cubic Al12Si (Im-3, cubic) / r²SCAN / shear modulus μ: 31 GPa / elastic modulus (E): 82 GPa